Relaxed structures from a DFT study of Ge on Si's site at the C core of the 90° Shockley partial in SiC (F-43m)

They can include metastable forms and reference structures, such as a clean host or a free molecule. Learned potentials proposed many of the starting structures, and made any amorphous part.

The defect in the dipole's cell (C288GeSi287, charge -2), relaxed in r2SCAN:
576
Lattice="15.0888 -15.1411 0.0158 16.9147 15.1411 -0.0209 0 0 12.3218" pbc="T T T"
Si 17.459 -12.283 0.011
C 12.054 -10.414 0.01
Si 13.835 -9.775 0.009
C 8.439 -7.87 0.012
C 13.821 -7.883 0.006
Si 15.605 -7.25 0.006
C 15.642 -5.365 0.005
C 20.924 -5.38 0.006
Si 22.695 -4.784 0.022
Si 6.603 -4.693 0.01
Si 17.426 -4.73 0.003
C 22.75 -2.899 0.024
C 27.846 -2.919 0.007
C 6.527 -2.801 0.006
C 17.534 -2.845 0.001
Si 2.877 -2.196 0.011
Si 14.034 -2.199 0.002
C 2.617 -0.308 0.032
C 14.297 -0.315 0.003
Si 0.812 0.322 0.004
Si 6.054 0.362 0.016
C 16.282 2.212 -0.002
Si 18.08 2.842 -0.006
Si 12.83 2.894 0
C 18.157 4.736 0
C 23.549 4.685 0.028
C 12.87 4.762 0.005
Si 25.346 5.349 -0.001
Si 14.634 5.373 0.002
Si 19.951 5.355 0.004
C 9.34 7.241 -0.003
C 14.639 7.254 0.006
C 19.969 7.256 0.002
Si 11.105 7.849 0.019
Si 16.404 7.885 0
Si 21.758 7.89 0.006
C 11.082 9.713 0.048
C 16.365 9.774 -0.004
C 21.733 9.793 -0.004
Si 12.828 10.352 0.006
Si 18.13 10.408 -0.007
C 18.032 12.299 -0.015
Si 14.472 12.903 -0.018
Si 10.919 0.492 0.138
Si 23.519 2.756 0.058
Si 24.519 -2.323 0.172
C 25.057 -0.497 0.609
Si 8.821 0.501 1.165
C 26.596 -0.49 1.315
C 9.41 -2.734 1.449
C 13.053 -12.937 1.546
Si 14.815 -12.294 1.55
C 14.738 -10.407 1.548
C 20.031 -10.366 1.53
Si 16.505 -9.768 1.547
C 11.133 -7.877 1.546
C 16.489 -7.885 1.545
C 21.775 -7.881 1.538
Si 12.93 -7.246 1.548
Si 18.257 -7.247 1.543
C 12.966 -5.351 1.547
C 18.288 -5.369 1.543
C 7.55 -5.294 1.547
Si 9.369 -4.66 1.51
Si 14.77 -4.726 1.545
Si 20.059 -4.75 1.546
C 20.144 -2.869 1.539
C 14.878 -2.838 1.547
Si 11.341 -2.152 1.525
Si 16.692 -2.202 1.54
C 22.161 -0.386 1.49
C 16.937 -0.317 1.526
Si 18.756 0.313 1.497
Si 30.174 0.31 1.511
C 3.262 2.229 1.533
C 13.652 2.219 1.541
C 18.96 2.202 1.528
C 8.452 2.317 1.465
Ge 26.25 2.726 1.545
Si 15.431 2.847 1.54
Si 20.786 2.806 1.533
Si 4.984 2.905 1.516
Si 10.206 2.943 1.525
C 15.5 4.737 1.542
C 20.848 4.713 1.543
C 26.243 4.737 1.539
C 10.222 4.794 1.538
Si 6.698 5.403 1.507
Si 11.994 5.377 1.544
Si 17.279 5.366 1.541
C 17.294 7.26 1.541
C 22.668 7.255 1.549
Si 13.751 7.869 1.547
Si 19.074 7.89 1.54
C 13.715 9.748 1.549
C 19.043 9.789 1.536
Si 15.465 10.392 1.536
Si 20.824 10.431 1.535
C 15.372 12.278 1.524
Si 17.111 12.929 1.523
C 16.889 14.821 1.518
Si 11.134 -9.787 1.551
Si 23.545 -7.293 1.55
Si 7.543 -7.226 1.558
C 23.541 -5.445 1.559
Si 25.29 -4.838 1.625
C 3.826 -2.811 1.555
Si 21.914 -2.272 1.554
Si 26.965 -2.329 1.555
Si 5.613 -2.144 1.568
C 5.338 -0.256 1.613
C 11.762 -0.299 1.59
Si 3.483 0.344 1.563
Si 13.508 0.326 1.56
Si 22.653 5.332 1.568
C 11.99 7.242 1.556
C 25.263 -2.994 1.716
C 24.304 2.09 1.656
Si 23.9 0.222 1.868
C 9.097 -0.277 2.893
Si 8.605 -2.106 3.022
C 29.284 -0.342 3.013
Si 21.329 0.27 3.021
Si 27.411 0.255 2.974
Si 7.582 2.946 3.014
C 7.581 4.801 3.042
C 15.716 -12.927 3.089
Si 17.466 -12.284 3.092
C 12.05 -10.422 3.088
C 17.395 -10.402 3.087
Si 13.833 -9.779 3.087
Si 19.149 -9.757 3.081
C 8.439 -7.873 3.1
C 13.822 -7.888 3.086
C 19.129 -7.887 3.082
Si 15.604 -7.253 3.085
Si 20.892 -7.271 3.08
Si 10.237 -7.224 3.085
C 15.642 -5.367 3.084
C 20.9 -5.415 3.085
C 10.257 -5.301 3.071
Si 22.664 -4.844 3.092
Si 12.081 -4.703 3.086
Si 17.426 -4.731 3.083
Si 6.655 -4.635 3.094
C 22.672 -3.019 3.089
C 27.849 -2.905 3.103
C 12.165 -2.807 3.096
C 17.532 -2.848 3.08
C 6.646 -2.668 3.092
Si 2.869 -2.198 3.089
Si 14.027 -2.191 3.091
Si 19.317 -2.221 3.077
C 2.625 -0.306 3.087
C 14.302 -0.312 3.112
C 19.542 -0.334 3.057
Si 0.824 0.323 3.07
Si 10.875 0.347 3.091
Si 16.106 0.32 3.086
C 27.273 2.143 3.113
C 11.019 2.238 3.06
C 16.288 2.212 3.078
C 21.645 2.159 3.101
C 5.824 2.352 3.068
Si 18.087 2.841 3.074
Si 29.041 2.821 3.067
Si 12.797 2.851 3.076
C 12.851 4.735 3.084
C 18.163 4.737 3.078
C 23.546 4.685 3.129
Si 25.347 5.345 3.091
Si 9.345 5.397 3.073
Si 14.624 5.36 3.082
Si 19.958 5.358 3.083
C 14.632 7.244 3.085
C 9.339 7.251 3.082
C 19.979 7.267 3.08
Si 11.108 7.845 3.102
Si 16.4 7.88 3.081
Si 21.772 7.905 3.085
C 11.091 9.698 3.129
C 16.362 9.77 3.077
C 21.764 9.831 3.075
Si 12.827 10.355 3.094
Si 18.127 10.405 3.074
C 18.027 12.296 3.064
Si 14.467 12.912 3.057
Si 6.018 0.501 3.215
Si 23.508 2.76 3.193
Si 24.352 -2.349 3.269
C 23.843 -0.517 3.731
Si 8.112 0.509 4.249
C 22.302 -0.501 4.405
C 8.44 2.32 4.549
C 13.046 -12.94 4.626
Si 14.812 -12.299 4.63
C 14.734 -10.41 4.629
C 20.03 -10.363 4.63
Si 11.147 -9.779 4.63
Si 16.503 -9.771 4.627
C 11.138 -7.874 4.623
C 16.486 -7.888 4.626
C 21.776 -7.88 4.621
Si 18.255 -7.25 4.623
Si 23.546 -7.284 4.638
Si 7.543 -7.225 4.64
Si 12.932 -7.247 4.624
C 12.969 -5.354 4.622
C 18.283 -5.375 4.624
C 23.542 -5.429 4.645
C 7.549 -5.297 4.634
Si 20.054 -4.762 4.623
Si 9.366 -4.663 4.622
Si 14.772 -4.728 4.625
C 20.131 -2.891 4.621
C 3.809 -2.83 4.623
C 14.884 -2.844 4.624
C 9.403 -2.735 4.62
Si 21.899 -2.326 4.612
Si 26.957 -2.278 4.634
Si 16.694 -2.203 4.62
Si 5.578 -2.145 4.628
C 26.733 -0.39 4.551
C 16.94 -0.319 4.622
Si 3.421 0.336 4.646
Si 13.444 0.337 4.645
Si 18.737 0.316 4.605
Si 30.156 0.308 4.572
C 3.255 2.229 4.622
C 13.641 2.221 4.621
C 18.947 2.207 4.619
Si 15.428 2.844 4.618
Si 20.766 2.822 4.624
Si 26.338 2.806 4.647
Si 4.981 2.911 4.62
Si 10.2 2.898 4.598
C 15.498 4.735 4.621
C 20.841 4.724 4.628
C 26.277 4.711 4.621
C 10.218 4.766 4.609
Si 22.645 5.343 4.649
Si 6.699 5.401 4.593
Si 11.988 5.367 4.626
Si 17.279 5.363 4.619
C 11.989 7.234 4.638
C 17.292 7.257 4.62
C 22.665 7.262 4.631
Si 13.75 7.863 4.627
Si 19.072 7.886 4.62
C 13.717 9.74 4.628
C 19.039 9.782 4.614
Si 15.464 10.393 4.616
Si 20.818 10.422 4.614
C 15.371 12.284 4.603
Si 17.112 12.93 4.602
C 16.892 14.823 4.585
Si 25.298 -4.829 4.685
C 25.276 -2.978 4.741
Si 11.3 -2.154 4.653
C 5.165 -0.281 4.681
C 11.579 -0.269 4.694
C 24.555 2.141 4.74
Si 24.985 0.258 4.952
C 7.827 -0.282 5.96
Si 8.326 -2.137 6.094
C 19.634 -0.336 6.103
C 29.361 -0.341 6.126
Si 21.507 0.261 6.05
Si 27.565 0.261 6.082
C 21.688 2.16 6.138
C 5.876 2.257 6.144
Si 7.592 2.933 6.102
C 7.58 4.79 6.128
Si 9.347 5.385 6.148
C 18.032 12.299 6.146
Si 14.47 12.905 6.143
C 15.712 -12.927 6.171
Si 17.46 -12.283 6.173
C 12.053 -10.417 6.171
C 17.394 -10.397 6.168
Si 13.834 -9.776 6.17
Si 19.147 -9.74 6.163
C 8.441 -7.88 6.178
C 13.82 -7.885 6.167
C 19.135 -7.869 6.163
Si 15.605 -7.251 6.167
Si 20.903 -7.252 6.162
Si 10.239 -7.24 6.164
C 15.641 -5.366 6.166
C 20.924 -5.38 6.167
C 10.271 -5.329 6.151
Si 22.695 -4.785 6.183
Si 6.603 -4.693 6.172
Si 12.091 -4.714 6.163
Si 17.426 -4.73 6.164
C 22.75 -2.9 6.185
C 27.846 -2.921 6.169
C 6.527 -2.801 6.168
C 12.196 -2.826 6.161
C 17.535 -2.845 6.162
Si 2.877 -2.196 6.172
Si 14.034 -2.2 6.163
Si 19.329 -2.217 6.153
C 2.617 -0.308 6.193
C 14.297 -0.316 6.164
Si 0.813 0.322 6.165
Si 16.095 0.323 6.152
Si 6.054 0.362 6.177
C 16.281 2.212 6.159
C 27.266 2.156 6.172
C 11.074 2.342 6.154
Si 18.08 2.842 6.157
Si 23.538 2.758 6.225
Si 29.043 2.83 6.155
Si 12.83 2.894 6.161
C 18.157 4.736 6.162
C 23.549 4.684 6.189
C 12.87 4.762 6.166
Si 25.349 5.334 6.166
Si 14.634 5.373 6.163
Si 19.951 5.356 6.166
C 9.34 7.241 6.158
C 14.639 7.254 6.167
C 19.969 7.257 6.163
Si 11.105 7.848 6.18
Si 16.404 7.885 6.161
Si 21.758 7.89 6.168
C 11.082 9.712 6.209
C 16.365 9.774 6.157
C 21.733 9.793 6.157
Si 12.828 10.351 6.167
Si 18.13 10.408 6.154
Si 24.518 -2.325 6.333
Si 10.919 0.492 6.299
C 25.055 -0.5 6.767
Si 8.821 0.501 7.326
C 26.591 -0.497 7.477
C 9.41 -2.735 7.61
C 8.452 2.317 7.626
C 13.053 -12.937 7.707
Si 14.815 -12.294 7.711
C 14.737 -10.407 7.709
C 20.031 -10.366 7.691
Si 11.128 -9.802 7.712
Si 16.504 -9.768 7.708
C 11.128 -7.888 7.707
C 16.488 -7.885 7.706
C 21.775 -7.881 7.699
Si 12.927 -7.252 7.709
Si 23.545 -7.294 7.711
Si 7.544 -7.23 7.719
Si 18.258 -7.246 7.704
C 12.964 -5.355 7.708
C 18.288 -5.368 7.704
C 23.54 -5.446 7.72
C 7.55 -5.297 7.708
Si 9.369 -4.661 7.671
Si 14.769 -4.728 7.706
Si 20.06 -4.749 7.707
C 20.146 -2.868 7.7
C 3.826 -2.811 7.716
C 14.878 -2.839 7.708
Si 21.917 -2.269 7.714
Si 26.963 -2.333 7.716
Si 11.341 -2.153 7.686
Si 16.692 -2.203 7.701
Si 5.613 -2.143 7.729
C 22.17 -0.38 7.651
C 16.938 -0.318 7.687
Si 3.484 0.344 7.724
Si 13.508 0.326 7.721
Si 18.758 0.313 7.658
Si 30.174 0.311 7.672
C 3.263 2.229 7.694
C 13.651 2.219 7.702
C 18.962 2.203 7.689
Si 26.265 2.729 7.712
Si 15.43 2.847 7.701
Si 20.791 2.806 7.694
Si 4.985 2.905 7.677
Si 10.206 2.943 7.686
C 15.499 4.737 7.703
C 20.848 4.713 7.704
C 26.243 4.666 7.699
C 10.222 4.794 7.699
Si 22.653 5.331 7.729
Si 6.698 5.403 7.668
Si 11.994 5.377 7.705
Si 17.279 5.367 7.702
C 11.991 7.241 7.718
C 17.293 7.26 7.702
C 22.667 7.254 7.71
Si 13.751 7.869 7.708
Si 19.074 7.891 7.701
C 13.715 9.747 7.71
C 19.043 9.789 7.697
Si 15.464 10.392 7.697
Si 20.823 10.431 7.696
C 15.372 12.279 7.685
Si 17.11 12.929 7.684
C 16.888 14.821 7.679
Si 25.289 -4.84 7.786
C 5.338 -0.255 7.774
C 11.762 -0.299 7.751
C 24.381 2.108 7.817
C 25.262 -2.996 7.877
Si 23.915 0.233 8.03
C 9.097 -0.278 9.054
Si 27.399 0.262 9.122
C 15.719 -12.927 9.248
C 12.049 -10.424 9.249
C 17.395 -10.402 9.248
Si 13.832 -9.78 9.248
Si 19.149 -9.757 9.242
C 13.821 -7.889 9.247
C 19.129 -7.887 9.243
Si 15.604 -7.253 9.246
Si 20.892 -7.271 9.241
Si 10.236 -7.229 9.245
C 15.642 -5.367 9.245
C 20.9 -5.415 9.246
C 10.257 -5.304 9.232
Si 12.08 -4.705 9.247
Si 17.426 -4.73 9.244
C 17.533 -2.848 9.241
Si 2.87 -2.198 9.249
Si 19.318 -2.22 9.238
Si 8.605 -2.106 9.182
C 2.626 -0.306 9.247
C 19.545 -0.333 9.217
C 29.279 -0.338 9.171
Si 0.825 0.323 9.23
Si 16.106 0.32 9.246
Si 21.334 0.271 9.18
C 11.019 2.238 9.221
C 16.288 2.212 9.238
C 27.242 2.161 9.218
C 5.825 2.352 9.229
Si 18.086 2.841 9.233
Si 29.032 2.819 9.219
Si 7.582 2.946 9.175
Si 12.796 2.851 9.237
C 12.851 4.735 9.245
C 18.162 4.737 9.239
C 7.581 4.801 9.203
Si 25.349 5.33 9.246
Si 9.345 5.397 9.234
Si 14.624 5.36 9.243
Si 19.958 5.359 9.243
C 14.632 7.244 9.246
C 9.339 7.251 9.243
C 19.978 7.267 9.241
Si 16.4 7.88 9.241
Si 21.772 7.905 9.245
C 16.362 9.77 9.237
C 21.763 9.831 9.236
Si 18.127 10.405 9.235
C 18.027 12.296 9.225
Si 14.465 12.914 9.217
Si 17.467 -12.284 9.252
C 8.441 -7.883 9.257
Si 22.664 -4.844 9.253
Si 6.655 -4.635 9.254
C 22.673 -3.018 9.25
C 27.849 -2.907 9.262
C 12.164 -2.808 9.257
C 6.645 -2.668 9.252
Si 14.027 -2.192 9.251
C 14.302 -0.312 9.272
Si 10.874 0.346 9.252
C 21.658 2.16 9.257
Si 23.527 2.76 9.346
C 23.546 4.684 9.289
Si 11.108 7.845 9.263
C 11.09 9.698 9.29
Si 12.827 10.354 9.255
Si 24.352 -2.348 9.43
Si 6.018 0.501 9.376
C 23.845 -0.515 9.893
Si 8.112 0.509 10.41
C 22.303 -0.5 10.565
C 26.732 -0.39 10.704
Si 30.156 0.308 10.73
C 8.44 2.32 10.71
C 16.892 14.823 10.744
C 13.047 -12.94 10.777
Si 14.813 -12.299 10.786
C 14.734 -10.41 10.789
C 20.03 -10.363 10.791
Si 11.147 -9.779 10.791
Si 16.503 -9.771 10.788
C 11.138 -7.874 10.784
C 16.486 -7.887 10.787
C 21.776 -7.88 10.782
Si 18.255 -7.25 10.784
Si 23.546 -7.283 10.798
Si 7.543 -7.225 10.796
Si 12.932 -7.247 10.785
C 12.969 -5.354 10.783
C 18.283 -5.375 10.785
C 23.542 -5.429 10.806
C 7.549 -5.297 10.792
Si 20.055 -4.762 10.784
Si 25.298 -4.829 10.845
Si 9.366 -4.663 10.782
Si 14.772 -4.728 10.786
C 20.132 -2.89 10.782
C 3.809 -2.83 10.784
C 14.884 -2.844 10.785
C 9.403 -2.735 10.78
Si 21.9 -2.326 10.773
Si 26.957 -2.278 10.791
Si 11.299 -2.154 10.813
Si 16.694 -2.203 10.781
Si 5.579 -2.145 10.789
C 5.165 -0.281 10.842
C 16.94 -0.319 10.782
Si 3.421 0.336 10.807
Si 13.444 0.337 10.806
Si 18.738 0.317 10.764
C 3.255 2.229 10.783
C 13.641 2.221 10.781
C 18.948 2.207 10.776
Si 15.428 2.844 10.778
Si 20.767 2.821 10.779
Si 26.338 2.806 10.784
Si 4.981 2.911 10.781
Si 10.2 2.898 10.759
C 15.498 4.735 10.782
C 20.841 4.723 10.787
C 26.278 4.711 10.783
C 10.218 4.766 10.77
Si 22.645 5.343 10.808
Si 6.699 5.401 10.754
Si 11.988 5.367 10.787
Si 17.279 5.363 10.78
C 11.989 7.234 10.799
C 17.292 7.257 10.781
C 22.665 7.262 10.79
Si 13.75 7.863 10.788
Si 19.072 7.886 10.781
C 13.717 9.74 10.789
C 19.039 9.782 10.774
Si 15.464 10.393 10.776
Si 20.818 10.422 10.774
C 15.371 12.284 10.762
Si 17.112 12.93 10.762
C 25.276 -2.977 10.902
C 11.579 -0.269 10.854
C 24.556 2.141 10.905
Si 24.986 0.259 11.116
C 7.827 -0.282 12.122
Si 21.502 0.261 12.21
Si 27.574 0.252 12.231
C 15.71 -12.927 12.331
C 17.394 -10.397 12.329
Si 19.147 -9.74 12.323
C 19.135 -7.869 12.324
Si 20.903 -7.252 12.323
Si 10.24 -7.236 12.324
C 10.271 -5.326 12.311
Si 12.092 -4.712 12.323
C 12.196 -2.825 12.322
Si 19.329 -2.217 12.313
Si 8.326 -2.137 12.255
C 19.632 -0.337 12.263
C 29.366 -0.345 12.285
Si 16.095 0.323 12.313
C 27.301 2.138 12.271
C 21.677 2.16 12.294
C 5.875 2.257 12.305
C 11.075 2.342 12.314
Si 29.055 2.831 12.307
Si 7.592 2.933 12.263
C 7.58 4.79 12.289
Si 9.347 5.386 12.309
